First-principles data

Calculations on SrPdF4 [I4/mcm] with r²SCAN yield a ΔH_f of -2.84 eV/atom.
Calculations on the random-alloy phase of Sc0.733Zr0.267N [Fm-3m] with r²SCAN (remark: Its Zr was calculated without spin, though such an ion may have a moment. In our three tests the state with spin was the lower, so these values may be a wrong state's) yield a ΔH_f of -2.16 eV/atom.